First-principles data

Nb4CN3 (Pm-3m) by DFT (PBEsol) (remark: doubtful: it includes the strain energy of another functional's geometry) => energy relative to the composition-weighted average of NbC and NbN in their Fm-3m forms -2.537 meV per atom
CNNb2 (P4/mmm) by PET-OMat-S (machine-learned potential) => energy relative to the composition-weighted average of NbC and NbN in their Fm-3m forms -19.81 meV per atom
C3NNb4 (Pm-3m) by DFT (PBE) (remark: doubtful: the cell and its end members may not have kept one structure) => energy relative to the composition-weighted average of NbC and NbN in their Fm-3m forms -16.70 meV per atom